Simulation summary

- Ca2PdPt2Be in P43212: r2SCAN magnetic moment 0.00 μB/atom
- indium oxyiodide (InOI) in Pmmn, orthorhombic: r2SCAN+rVV10 magnetic moment 0.00 μB/atom
- CsCuZn2Se3 in Ama2, orthorhombic: HSE06 magnetic moment 0.00 μB/atom
- Rb2LiCoF6 in P-3m1, trigonal: r2SCAN+U magnetic moment 0.00 μB/atom
- Ta2AsTe in R-3m, rhombohedral: r2SCAN+rVV10 magnetic moment 0.00 μB/atom
- Rb3CuAu2Bi2 in C2/m, monoclinic: r2SCAN+rVV10 magnetic moment 0.00 μB/atom
- Rh3CuGa2 in P-3m1: PBEsol magnetic moment 0.00 μB/atom
- MnNbI5 in Ama2: r2SCAN+U magnetic moment 0.00 μB/atom
- HfTaC in P3m1, trigonal: rev-vdW-DF2 magnetic moment 0.00 μB/atom
- Cs2Be2(SO4)3 in Cm, monoclinic: r2SCAN magnetic moment 0.00 μB/atom
- RbK2Ag3As2 in R-3m: r2SCAN+rVV10 magnetic moment 0.00 μB/atom
- beryllium chromite (BeCr2O4) in Fd-3m, cubic: PBE magnetic moment 0.00 μB/atom
- zirconium monosulfide (ZrS) in P4/nmm, tetragonal: PBE magnetic moment 0.00 μB/atom
- Li2YAu4 in I4/mmm, tetragonal: r2SCAN magnetic moment 0.00 μB/atom
- Mg10O10S in P2: r2SCAN+rVV10 magnetic moment 0.00 μB/atom
- WCr2Si6 in I4/mmm, tetragonal: r2SCAN magnetic moment 0.00 μB/atom
- zinc monoantimonide (ZnSb) in P4/nmm, tetragonal: r2SCAN+rVV10 magnetic moment 0.00 μB/atom
- CsHgSeF in C2/m: HSE06 magnetic moment 0.00 μB/atom
- ScZr3Cl4 in R-3m, rhombohedral: r2SCAN+D4 magnetic moment 0.00 μB/atom
- Sc2Al7 in C2/m: PBE magnetic moment 0.00 μB/atom
- CrFeAs2 in P21/m, monoclinic: r2SCAN magnetic moment 0.00 μB/atom
- Ba2Mn3As2Te2 in P-4m2: r2SCAN magnetic moment 0.56 μB/atom
- Li3NiN in Pm-3m, cubic: PBEsol (remark: the magnetic order is undecided) magnetic moment 0.00 μB/atom
- TmO(OH) in Pmn21: optB86b-vdW (remark: 4f moments left out) magnetic moment 0.00 μB/atom